Computed values

CuIr3O8 (space group Immm); r²SCAN; calculated band gap: 0.00 eV